DFT results

When Mg3CrHf2N6 (C2/m) is calculated with r2SCAN meta-GGA, the mean Bader effective charge Q_B of Mg is 1.72 e, the mean Bader effective charge Q_B of Cr is 1.69 e, the mean Bader effective charge Q_B of Hf is 2.36 e and the mean Bader effective charge Q_B of N is -1.93 e. We ran r2SCAN meta-GGA on Sr3Au4Sn7 (C2/m) and found that its mean Bader effective charge Q_B of Sr is 1.41 e, its mean Bader effective charge Q_B of Au is -1.12 e and its mean Bader effective charge Q_B of Sn is 0.04 e. When CsPaWO6 (Imma) is calculated with r2SCAN meta-GGA, the mean Bader effective charge Q_B of Cs is 0.92 e, the mean Bader effective charge Q_B of Pa is 3.02 e, the mean Bader effective charge Q_B of W is 3.21 e and the mean Bader effective charge Q_B of O is -1.19 e. When CeIrIn (P-62m) is calculated with r2SCAN meta-GGA, the mean Bader effective charge Q_B of Ce is 1.45 e, the mean Bader effective charge Q_B of Ir is -1.63 e and the mean Bader effective charge Q_B of In is 0.18 e.